Crystal, Case, Theory, Remark, Result
(111) surface of silicon with one H atop every top-layer Si atom, "etch step (*Si)2Si(OH)2 + OH(g) → (*Si)Si(OH)3 + *Si• (OH• breaking the Si-Si back bond; once the site has reacted with 1 H2O), 1.15 nm² supercell", HSE06-D3(BJ)//r²SCAN+rVV10 with a ωB97M-V cluster correction, not checked against measurements; the path was followed in a higher electronic state, energy change from the separated reactants to the product -2.87 eV
SiH3Cl* → SiH2Cl* + H* on the Si-terminated CoSi2(111) surface with 1.8 PF3/nm² preadsorbed, supercell area of 1.12 nm², rev-vdW-DF2, not checked against measurements, "reaction energy relative to isolated adsorbed species, without coadsorbate interactions -0.86 eV"
"step CHOH* → CH* + OH* on the tetragonal polymorph of MoSi2, (110) facet, Mo/Si-terminated", -, r²SCAN+rVV10//rev-vdW-DF2, not checked against measurements, "reaction energy relative to isolated adsorbed species, without coadsorbate interactions -2.20 eV"
the reaction HI* → H* + I* on Ir(111) precovered with 7.8 CO per nm², 1.03 nm² cell, r²SCAN+rVV10//rev-vdW-DF2, "not checked against measurements; the layer rearranges into a higher form than its reference, and a lower one may exist; an adsorbed state may be short-lived", "reaction energy relative to isolated adsorbed species, without coadsorbate interactions -1.85 eV"
surface dissociation step CH3O* + * → HCHO* + H* on Hf/N-terminated HfN(100), -, optB88-vdW//rev-vdW-DF2, not checked against measurements, "reaction energy relative to isolated adsorbed species, without coadsorbate interactions 0.20 eV"
amorphous LaAlO3, "reaction Al-O + NH3 → Al-NH2 + H-O of one molecule with one Al-O bond, at one 1.78 Å bond picked for a low transition state, with the attacked Al bonded to 4 O, and the leaving O to 2 Al and 2 La at angles of 99°, 109° and 136° to the bond", r²SCAN+rVV10, this method missed its lab check on reaction energies; a learned potential made the glass; other bonds change too; the search is unsure in glasses with a metal; includes a lasting rearrangement of the glass, "reaction energy ΔE referenced to the isolated molecule and the bare glass, negative if favorable 0.28 eV"
the reaction AlH2(CH3O)* → AlH2* + CH3O* on Al-terminated D023-ZrAl3(110), -, r²SCAN+rVV10//rev-vdW-DF2, this method puts whole depositions too far uphill, "reaction energy relative to isolated adsorbed species, without coadsorbate interactions 0.26 eV"
otherwise clean Ge(001)-2×1, "reaction CH3* → CH2* + H* (decomposition of an adsorbed fragment; the group's H moves to a surface Ge atom that is three or more bonds from its site) at the two atoms of one dimer (Ge-CH3 and Ge-H), 2.56 nm² cell", HSE06-D3(BJ)//r²SCAN+rVV10, not checked against measurements, reaction energy for forming the product at the most favourable site found 0.82 eV
clean GaSb(110), "etch step (*Sb)2(*SbCl)GaCl → the surface without it + GaCl(g) (GaCl leaving; once the site has reacted with 1 Cl2), 1.58 nm² supercell", HSE06-D3(BJ)//r²SCAN+rVV10, not checked against measurements; it's only for a move to another site, reaction energy with the products still adsorbed 1.07 eV
otherwise clean AlN(10-10), "reaction NH2* + H* → NH* + H2(g) (elimination from an adsorbed fragment; the group's H leaves with the other site's H) at two bonded surface atoms (Al-NH2 and N-H), 1.23 nm² cell", rev-vdW-DF2//r²SCAN+rVV10, not checked against measurements; other bonds change too; the initial surface has a lower form; the path's product lies well above the lowest; the surface rearranged as it relaxed, "reaction energy with products at infinite separation 4.21 eV; ΔE_r to the adsorbed product state, prior to desorption 4.11 eV"
reaction AlH2(acac)* → AlH2* + acac* on Al/Cu-terminated η2-CuAl(001) (axes b < c < a), acac: acetylacetonate, rev-vdW-DF2, this method puts whole depositions too far uphill, "reaction energy relative to isolated adsorbed species, without coadsorbate interactions 0.92 eV"
CH3OH(a) → CH2OH(a) + H(a) on Ru(0001) precovered with 0.6 p-cymene/nm², "1.59 nm² cell, cymene: p-cymene", optB88-vdW//rev-vdW-DF2, not checked against measurements, "reaction energy relative to isolated adsorbed species, without coadsorbate interactions -0.08 eV"
"hydroxylated HfO2(-111) of the monoclinic phase, with 2.3 terminal and 2.3 bridging OH groups per nm²", "reaction OH* + HCOOH → O2CH* + H2O (surface group's replacement), cell area 1.31 nm²", rev-vdW-DF2//r²SCAN+rVV10, not checked against measurements, E(separated products) − E(separated reactants) -0.64 eV; energy of the separated products relative to the separated reactants for the best site identified -0.95 eV; reaction energy from isolated reactants to adsorbed products (before desorption) -1.59 eV; energy cost of releasing the product molecule from the surface into the gas phase 0.95 eV
the reaction SiH3Cl* → SiH3* + Cl* on Si-terminated IrSi(011) (axes b < a < c) precovered with 7.6 Si per nm², 1.57 nm² cell, r²SCAN+rVV10//rev-vdW-DF2, not checked against measurements; the surface itself rearranges, "reaction energy relative to isolated adsorbed species, without coadsorbate interactions -1.17 eV"
"hydroxylated anatase TiO2(001), with 4.7 terminal OH per nm²", "reaction O-H* + SiH2Cl2 → O-SiH2Cl* + HCl (first ligand exchange), 1.28 nm² cell", HSE06-D3(BJ)//r²SCAN+rVV10, not checked against measurements, "ΔE_rxn from the separated reactants to the separated products, at the most favourable site found -0.39 eV"
"fragmentation of surface-bound SiI2CH2CHCH2 into CH2CHCH2 and SiI2 adsorbates on NiSi(010) (Ni and Si in the terminating layer, unit cell edges b < a < c)", -, rev-vdW-DF2, not checked against measurements, "reaction energy relative to isolated adsorbed species, without coadsorbate interactions -0.02 eV"
amorphous SiO2 with 4.1 F per nm², "etch step (*O)SiF3 + H(g) → *O• + SiHF3(g) (H• breaking the last Si-O back bond, from the Si side; once the site has reacted with 2 HF), at a site where one Si atom starts bonded to F at 1.56, F at 1.57, F at 1.57, O at 1.60 Å, 1.45 nm² cell", ωB97M-V//r²SCAN+rVV10 with a CCSD(T) cluster correction, "not checked against measurements; one patch of a glass that a learned potential made; one site of one small amorphous model; other bonds change too; the surface is metastable, as it has a lower form", "E_rxn, isolated reactants to isolated products 2.37 eV; reaction energy from the separated reactants to the adsorbed products, before desorption 1.90 eV; reaction energy of the product desorption step 0.47 eV"
the reaction AlH2(Me-amd)* → AlH(Me-amd)* + H* on Al-terminated NiAl(100), "Me-amd: N,N'-dimethylacetamidinate", optB88-vdW//rev-vdW-DF2, this method puts whole depositions too far uphill, "reaction energy relative to isolated adsorbed species, without coadsorbate interactions 0.06 eV"
the reaction Ni(CH3NC(CH3)NCH2)(Me-amd)* → Ni(Me-amd)* + CH3NC(CH3)NCH2* on Ni(111), "Me-amd: N,N'-dimethylacetamidinate", RPBE//rev-vdW-DF2, this method puts whole depositions too far uphill, "reaction energy relative to isolated adsorbed species, without coadsorbate interactions -0.65 eV"
elementary step Mo(HBr)NBr3* → MoNBr3* + HBr* on the Mo/N termination of β-Mo2N(001), -, r²SCAN+rVV10//rev-vdW-DF2, this method puts whole depositions too far uphill, "reaction energy relative to isolated adsorbed species, without coadsorbate interactions -0.16 eV"
ethylcyclopentadiene dehydrogenation (EtCpH* → EtCp* + H*) on Rh(100), EtCpH: 1-ethylcyclopentadiene, rev-vdW-DF2, not checked against measurements, "reaction energy relative to isolated adsorbed species, without coadsorbate interactions -0.78 eV"
surface reaction Pt(CH3)F5_ads → PtF5_ads + CH3_ads over Pt(111), -, optB88-vdW//rev-vdW-DF2, this method puts whole depositions too far uphill, "reaction energy relative to isolated adsorbed species, without coadsorbate interactions 0.10 eV"
the reaction TiCpCl3* + SiH3* → TiCpCl2* + SiH3Cl* on Si/Ti-terminated C54-TiSi2(131) (axes a < b < c), -, optB88-vdW//rev-vdW-DF2, this method puts whole depositions too far uphill, "reaction energy relative to isolated adsorbed species, without coadsorbate interactions -0.41 eV"
the reaction H2O2* → OOH* + H* on Mo(110) precovered with 4.5 N(CH3)2 per nm², 1.12 nm² cell, RPBE//rev-vdW-DF2, not checked against measurements, "reaction energy relative to isolated adsorbed species, without coadsorbate interactions 0.28 eV"